Task: estimate the hybrid DFT (HSE06) result for a complex of scandium substituting for hafnium and gallium substituting for hafnium in ordered Hf<sub>0.5</sub>Zr<sub>0.5</sub>O<sub>2</sub> (Pc) (polar orthorhombic phase, Hf and Zr in alternate (001) planes, charge -1, spin 1/2, about C1 symmetry, nucleus: Zr with 7 O at 2.02 to 2.34 Å, 2.34 Å from the atom with the most spin) (remark: this charge is never the stable one; the isotropic part is numerically unsure by about 3 MHz; the isotropic part lacks core polarization).
Answer: ⁹¹Zr principal hyperfine coupling constant of smallest magnitude 5.88 MHz, ⁹¹Zr principal hyperfine coupling constant of intermediate magnitude 6.65 MHz and A(⁹¹Zr) principal value (largest in magnitude) 7.18 MHz